{"formula": "HfTaNb4B8", "sg": "C2/m, No. 12", "xc": "DFT-r2SCAN", "average distance between Hf and its 12 nearest neighbours [angstrom]": 2.478, "average distance between Ta and its 12 nearest neighbours [angstrom]": 2.476}
{"formula": "HfTiAu8Zn6", "sg": "Cmmm, No. 65", "xc": "DFT-r2SCAN", "average distance between Hf and its 12 nearest neighbours [angstrom]": 2.932}
{"formula": "Hf2Ta3Sb4", "sg": "Cm, No. 8", "xc": "DFT-r2SCAN", "average distance between Hf and its 12 nearest neighbours [angstrom]": 3.115, "average distance between Ta and its 12 nearest neighbours [angstrom]": 3.113}